compound; system; method; remark; log10 k_fwd (k_fwd in s⁻¹, adsorbed reactant) at 250 °C
methyl-functionalized amorphous SiO₂ (model of SiOCH) with 2.8 Si-CH₃/nm² and 1.4 OH/nm²; "reaction tBuCOOH → C5H10O2(CH3)* (in which the surface's Si-C bond parts, with what it took from the surface in brackets; tBuCOOH = pivalic acid), 1.45 nm² slab cell, gas phase at 10 Pa"; transition-state theory on rev-vdW-DF2//r2SCAN+rVV10; "this method missed its lab check on sticking probabilities; one patch of a glass that a learned potential made; the slab may have a lower form; with estimated vibrations"; -19.2
a-HfO₂ slab with 6.7 surface OH per nm²; reaction O-H* + Ru(C6H6)(chd) → O-Ru(chd)(C6H6·H)* (Ru(C6H6)(chd) = (benzene)(1,3-cyclohexadiene)ruthenium), 1.19 nm² slab cell, gas phase at 10 Pa; transition-state theory on optB88-vdW//r2SCAN+rVV10; "r2SCAN+rVV10 missed its lab check on sticking probabilities; a lower path may exist; one patch of a glass that a learned potential made; with estimated vibrations"; -5.5
amorphous Al2O3 with 7.2 OH per nm²; reaction O-H* + SiH3Cl → O-SiH2Cl* + H2, 1.11 nm² cell, gas at 10 Pa; transition-state theory on optB88-vdW//r2SCAN+rVV10; "r2SCAN+rVV10 missed its lab check on sticking probabilities; a higher saddle may lie on the way; includes a surface proton's move; one patch of a glass that a learned potential made; other bonds change too; the slab has a lower form; with estimated vibrations"; 3.4
clean Ru(0001); "reaction [C2H3O2]* + HfI4 → I* + [C2H3O2]HfI3* at a full inhibitor layer of acetic acid (bound by AcOH → C2H3O2* + ½ H2; 7.6 per nm²), less one molecule per cell,, 1.57 nm² slab cell, gas phase at 10 Pa"; transition-state theory on rev-vdW-DF2//r2SCAN+rVV10; "not checked against measurements; a higher saddle may lie on the way; from a constrained structure, not a true saddle; the top may be a constrained point on the way into the layer; with estimated vibrations"; 6.5
a-Si₃N₄ slab terminated by NH₂ (4.3 nm⁻²) and NH (4.3 nm⁻²); "reaction [CHO2]* + Ru(EtCp)2 → EtCp* + [CHO2]Ru(EtCp) (Ru(EtCp)2 = bis(ethylcyclopentadienyl)ruthenium) at a full inhibitor layer of HCOOH (bound by HCOOH + NH2* → CHO2* + NH3; 4.3 per nm²), less one molecule per cell,, 1.16 nm² slab cell, gas phase at 10 Pa"; transition-state theory on optB88-vdW//r2SCAN+rVV10; "not checked against measurements; a higher saddle may lie on the way; crowded by its periodic images; from a constrained structure, not a true saddle; its edge-sharing tetrahedra may be unusually reactive; one patch of a glass that a learned potential made; the slab has a lower form; with estimated vibrations"; -26.3
clean W(110); "reaction HfCp(NMe2)3 → C11H22HfN3* + H* (by C-H scission; HfCp(NMe2)3 = (cyclopentadienyl)tris(dimethylamido)hafnium) at a full inhibitor layer of pyrrole (bound by pyrrole → C4H4N* + ½ H2; 4.7 per nm²), less one molecule per cell,, 1.48 nm² slab cell, gas phase at 10 Pa"; transition-state theory on optB88-vdW//r2SCAN+rVV10; "not checked against measurements; with estimated vibrations"; 0.6